Simulation summary

[r²SCAN with a full core hole] amorphous InGaZnO4, O atom (neighbours Zn at 1.89 Å (which has 4 O), Zn at 1.94 Å (4 O), Ga at 2.01 Å (5 O), In at 2.34 Å (6 O)), defect-free, quenched sample 2, 1 eV broadening, energy scale calibrated to ZnO's measured peak (remark: such values missed their lab check; a learned potential made the glass): onset of the O K-edge absorption (where the cross-section reaches 0.25 Mb) = 532.43 eV, centroid of the O K-edge absorption (over 528 to 548 eV) = 538.81 eV, peak energy of the O K-edge absorption (1st of 3 peaks) = 534.0 eV, peak energy of the O K-edge absorption (2nd of 3 peaks) = 538.0 eV, peak energy of the O K-edge absorption (3rd of 3 peaks) = 544.0 eV
[r2SCAN] N on O's site in amorphous In-Ga-Zn oxide (In:Ga:Zn = 2:1:2), mean over sites (remark: a learned potential made the glass; not checked against measurements, and a related check on crystals missed): reaction energy of filling the O vacancy (negative if favourable) (from ½N2, charge 0 when empty and -1 when filled, Fermi level at the conduction band minimum) = 0.42 eV, reaction energy of filling the O vacancy (negative if favourable) (from ½N2, charge +2 when empty and -1 when filled, Fermi level at the conduction band minimum) = 0.94 eV